First-principles data

Nb0.8Sn0.2O2.4 on top of gallium nitride
functional: dielectric-dependent PBE0
remark: a learned potential made the glass
calculated insulator gap: 5.285 eV